Calculated properties

Ir2Ag3LiO6 in No. 12, uniaxial [010] strain of -3%, laterally clamped; PBEsol; density of states N(E) averaged over approximately EF ± 0.4 eV: 0.584 states/eV per atom; largest local magnetic moment (spin contribution): 0.000 μ_B